PET-OMat-S (machine-learned potential) predicts that ordered Hf₀.₂₅Zr₀.₂₅Ti₀.₅Si₂ in #38 ((001) in-plane biaxial strain of +1%) has a strain energy Es of 2.645 meV atom⁻¹ and an average in-plane stress (tensile positive) of 2.705 GPa.

MACE-MPA-0 (machine-learned potential) predicts that BiO₆Pb₂Ta in #123 (remark: without LO-TO splitting) has a highest Γ-point phonon frequency of 759 cm-1.